According to optB88-vdW//r2SCAN+rVV10, the reaction Ru(dmbd)(CO)3 → Ru(dmbd)(CO)2* + CO* (Ru(dmbd)(CO)3 = tricarbonyl(2,3-dimethylbutadiene)ruthenium) at a full inhibitor layer of butanethiol (bound by BuSH → C4H9S* + ½ H2; 5.6 per nm²), less one molecule per cell, on pristine TiN(100) (A = 1.78 nm² per cell) (remark: not checked against measurements; a spectator ligand has slipped on or left its metal; other bonds change too; the inhibitors move aside, over an unknown barrier; the reference layer relaxed to a lower form) has a ΔE_rxn (separated reactants → adsorbed products) of 1.83 eV.
At the RPBE//r2SCAN+rVV10 level, the reaction GeCl2(g) → GeCl2* (addition to dangling bonds; the Ge atom bridges the two sites) at the two atoms of one dimer (bare Ge and bare Ge) on chlorine-passivated (2×1) reconstruction of the silicon (001) surface, outside the reaction site (A = 2.36 nm² per surface cell) (remark: not checked against measurements) shows an energy of the product relative to the separated reactants of 0.02 eV.
According to rev-vdW-DF2, the reaction RuF* → Ru* + F* on Ru/Si-terminated CsCl-type RuSi(110) (remark: this method puts whole depositions too far uphill) has a reaction energy relative to isolated adsorbed species, without coadsorbate interactions of 0.17 eV.
At the PBE0-D3(BJ) on r2SCAN+rVV10 geometries level, the reaction Si-O + H2O → Si-OH + H-O of one molecule with one Si-O bond in Si30C10O55H30 supercell representing OSG (SiCOH) with 1 terminal methyl per 3 Si (mean of representative bonds, n = 3) (remark: the same calculation in r2SCAN+rVV10 missed its lab check on reaction energies; the glass is a bond-switching model) shows an E(product) − E(empty glass) − E(free molecule) of 0.33 eV.